We ran HSE06 on r2SCAN+rVV10 geometries on polar orthorhombic (Pca21) ZrO2 with Ce on 3.12% of the cation sites (stress-free, one quasi-random Zr31CeO64 cell, lowest unconstrained path found for polarization reversal in 32 formula units) (remark: not checked against measurements) and found that its activation barrier for ferroelectric switching is 34.9 meV per formula unit. When Hf0.5Zr0.5O2 in the polar orthorhombic Pca2_1 structure with Ga replacing 6.25% and Sc replacing 6.25% of the cations, charge-balanced by vacancies on 3.12% of the O sites (cell relaxed to zero stress, single Hf14Zr14Ga2Sc2O62 SQS, all units switched together through Pbcm, oxygen penetrating the cation planes) is calculated with PBEsol (remark: not checked against measurements; a more distorted form of the stress-free polar phase is lower; includes an atom's hop to another site), the activation barrier for ferroelectric switching is 134.8 meV per formula unit, the energy difference between the reversed and initial states at fixed dopant positions is 8.4 meV per formula unit and the spontaneous polarization Ps (half the switched charge along c) is 72.9 μC/cm2. When polar orthorhombic HfO2 (space group 29) with cation-site Al at 18.8% and compensating O vacancies on 4.69% of the O sublattice (cell relaxed to zero stress, single Hf26Al6O61 SQS, all units switched together through Pbcm, oxygen penetrating the cation planes) is calculated with LDA (remark: not checked against measurements; the polar phase is strongly distorted), the activation barrier for ferroelectric switching is 146.2 meV per formula unit, the energy difference between the reversed and initial states at fixed dopant positions is -11.7 meV per formula unit and the spontaneous polarization Ps (half the switched charge along c) is 82.0 μC/cm2. We ran r2SCAN on wurtzite Al0.83Sc0.17N with Gd on 2.08% of the cation sites (stress-free, one quasi-random Al39Sc8GdN48 cell, lowest unconstrained path found for polarization reversal in 48 formula units) (remark: not checked against measurements) and found that its activation barrier for ferroelectric switching is 73.7 meV per formula unit. When wurtzite GaN co-doped with Mg (25% of cation sites) and Zr (25% of cation sites) (zero external stress, single Ga24Mg12Zr12N48 SQS cell, concerted ferroelectric switching via layered hexagonal geometry) is calculated with r2SCAN (remark: not checked against measurements), the activation barrier for ferroelectric switching is 129.8 meV per formula unit, the energy difference between the reversed and initial states at fixed dopant positions is 0.1 meV per formula unit and the spontaneous polarization Ps (half the switched charge along c) is 106.8 μC/cm2. When wurtzite GaN with Y on 8.33% of the cation sites ((0001) film at +2% biaxial strain, one quasi-random Ga44Y4N48 cell, lowest unconstrained path found for polarization reversal in 48 formula units) is calculated with r2SCAN+rVV10 (remark: not checked against measurements), the activation barrier for ferroelectric switching is 91.5 meV per formula unit. When Ti-alloyed polar Pca2₁ ZrO2 with Ti on 12.5% of cation sites (stress-free, one Zr28Ti4O64 SQS, most favourable unconstrained ferroelectric reversal path identified in a cell of 32 f.u.) is calculated with LDA (remark: not checked against measurements), the activation barrier for ferroelectric switching is 24.8 meV per formula unit. When wurtzite GaN co-doped with Li (8.33% of cation sites) and Nb (8.33% of cation sites) (stress-free, one Ga40Li4Nb4N48 SQS, most favourable unconstrained ferroelectric reversal path identified in a cell of 48 f.u.) is calculated with LDA (remark: not checked against measurements), the activation barrier for ferroelectric switching is 86.5 meV per formula unit. When polar orthorhombic (Pca21) HfO2 with Ta on 12.5% of the cation sites and N on 6.25% of the anion sites (cell relaxed to zero stress, single Hf28Ta4O60N4 SQS, all units switched together through Pbcm, oxygen penetrating the cation planes) is calculated with r2SCAN (remark: not checked against measurements), the activation barrier for ferroelectric switching is 160.2 meV per formula unit, the energy difference between the reversed and initial states at fixed dopant positions is 4.5 meV per formula unit and the spontaneous polarization Ps (half the switched charge along c) is 69.1 μC/cm2. We ran HSE06 on r2SCAN+rVV10 geometries on La-doped wurtzite GaN with La on 8.33% of cation sites ((0001) epitaxial film, biaxial strain of +1%, alloy modelled by one Ga44La4N48 SQS, spatially uniform P reversal passing through hexagonal BN-like layers) (remark: not checked against measurements) and found that its activation barrier for ferroelectric switching is 468.4 meV per formula unit. We ran r2SCAN+rVV10 on polar orthorhombic (Pca21) HfO2 with uncompensated vacancies on 1.56% of the O sites ((111) film at +2% biaxial strain, Hf32O63 cell, lowest unconstrained path found for polarization reversal in 32 formula units) (remark: not checked against measurements; the saddle is unconfirmed; may be too low; a path that begins at a vacancy wasn't tried) and found that its activation barrier for ferroelectric switching is 25.4 meV per formula unit. When wurtzite GaN co-doped with Ca (25% of cation sites) and Si (25% of cation sites) (zero external stress, single Ga24Ca12Si12N48 SQS cell, concerted ferroelectric switching via layered hexagonal geometry) is calculated with PBEsol (remark: not checked against measurements), the activation barrier for ferroelectric switching is 328.4 meV per formula unit, the energy difference between the reversed and initial states at fixed dopant positions is 3.2 meV per formula unit and the spontaneous polarization Ps (half the switched charge along c) is 121.0 μC/cm2. We ran LDA on polar orthorhombic (Pca21) HfO2 with Ba on 3.12% of the cation sites and compensating vacancies on 1.56% of the O sites ((001) film at +1% biaxial strain, one quasi-random Hf31BaO63 cell, uniform polarization reversal with the polar and spacer layers swapping roles) (remark: not checked against measurements) and found that its activation barrier for ferroelectric switching is 43.8 meV per formula unit, its energy difference between the reversed and initial states at fixed dopant positions is 26.5 meV per formula unit and its spontaneous polarization Ps (half the switched charge along c) is 49.2 μC/cm2. When polar orthorhombic (Pca21) Hf0.5Zr0.5O2 ((111) film at -3% biaxial strain, one quasi-random Hf16Zr16O64 cell, uniform polarization reversal with oxygen crossing the cation planes, through Pbcm) is calculated with LDA (remark: not checked against measurements), the activation barrier for ferroelectric switching is 111.1 meV per formula unit and the spontaneous polarization Ps (half the switched charge along c) is 64.1 μC/cm2. When wurtzite AlN with Ca on 8.33% of the cation sites and Si on 8.33% of the cation sites (stress-free, one quasi-random Al40Ca4Si4N48 cell, uniform polarization reversal through the layered hexagonal structure) is calculated with LDA (remark: not checked against measurements), the activation barrier for ferroelectric switching is 204.1 meV per formula unit, the energy difference between the reversed and initial states at fixed dopant positions is 1.9 meV per formula unit and the spontaneous polarization Ps (half the switched charge along c) is 133.8 μC/cm2. When Zr-doped Pca21 HfO2, 50% of cation sites, with (100)-layered dopants occupying adjacent cation planes in sequence (zero stress, Hf16Zr16O64 supercell, lowest-energy unconstrained polarization switching path found for 32 formula units) is calculated with r2SCAN (remark: not checked against measurements), the activation barrier for ferroelectric switching is 60.4 meV per formula unit. When ZrO2 (Pca2₁) (film orientation (001), biaxial strain +3%, switching mode uniform, path via Pbcm with O through the cation planes) is calculated with LDA (remark: not checked against measurements), the activation barrier for ferroelectric switching is 124.8 meV per formula unit and the spontaneous polarization Ps (half the switched charge along c) is 69.3 μC/cm2. When Ga-doped wurtzite Al0.67Sc0.33N with Ga on 8.33% of cation sites ((0001) epitaxial film, +3% biaxial strain, alloy modeled by one Al28Sc16Ga4N48 SQS, polarization reversal of 48 formula units along the lowest path found without constraints) is calculated with r2SCAN (remark: not checked against measurements), the activation barrier for ferroelectric switching is 46.9 meV per formula unit. When wurtzite AlN with Ge on 6.25% of the cation sites and compensating vacancies on 2.08% of the cation sites (stress-free, one quasi-random Al44Ge3N48 cell, uniform polarization reversal through the layered hexagonal structure) is calculated with PBEsol (remark: not checked against measurements), the activation barrier for ferroelectric switching is 193.8 meV per formula unit, the energy difference between the reversed and initial states at fixed dopant positions is 1.8 meV per formula unit and the spontaneous polarization Ps (half the switched charge along c) is 133.5 μC/cm2. When Sn-alloyed polar Pca2₁ HfO2 with Sn on 6.25% of cation sites (cell relaxed to zero stress, single Hf30Sn2O64 SQS, all units switched together through Pbcm, oxygen penetrating the cation planes) is calculated with LDA (remark: not checked against measurements), the activation barrier for ferroelectric switching is 164.2 meV per formula unit, the energy difference between the reversed and initial states at fixed dopant positions is 0.2 meV per formula unit and the spontaneous polarization Ps (half the switched charge along c) is 68.6 μC/cm2. We ran LDA on HfO2 in the polar orthorhombic Pca2_1 structure with Y replacing 6.25% of the cations and O vacancies on 1.56% (compensating) and 1.56% (uncompensated) of the O sites (zero stress, single Hf30Y2O62 SQS, homogeneous polarization switching via the tetragonal phase) (remark: not checked against measurements) and found that its activation barrier for ferroelectric switching is 65.7 meV per formula unit, its energy difference between the reversed and initial states at fixed dopant positions is 25.0 meV per formula unit and its spontaneous polarization Ps (half the switched charge along c) is 52.0 μC/cm2. When polar orthorhombic (Pca21) ZrO2 with Mg on 3.12% of the cation sites and compensating vacancies on 1.56% of the O sites ((111) film at +1% biaxial strain, one quasi-random Zr31MgO63 cell, lowest unconstrained path found for polarization reversal in 32 formula units) is calculated with PBEsol (remark: not checked against measurements; its saddle is one of uniform reversal), the activation barrier for ferroelectric switching is 22.8 meV per formula unit. We ran r2SCAN+rVV10 on polar orthorhombic ZrO2 (space group 29) with cation-site Sc at 6.25% and compensating O vacancies on 1.56% of the O sublattice (uniform switching through the tetragonal structure, (001) film, ε_biax = -2%, one quasirandom Zr30Sc2O63 cell) (remark: not checked against measurements) and found that its activation barrier for ferroelectric switching is 31.2 meV per formula unit, its energy difference between the reversed and initial states at fixed dopant positions is 4.9 meV per formula unit and its spontaneous polarization Ps (half the switched charge along c) is 55.7 μC/cm2. We ran HSE06 on r2SCAN+rVV10 geometries on Sc-doped wurtzite AlN with Sc on 33.3% of cation sites ((0001) epitaxial film, +2% biaxial strain, alloy modeled by one Al32Sc16N48 SQS, polarization reversal of 48 formula units along the lowest path found without constraints) (remark: not checked against measurements) and found that its activation barrier for ferroelectric switching is 50.8 meV per formula unit.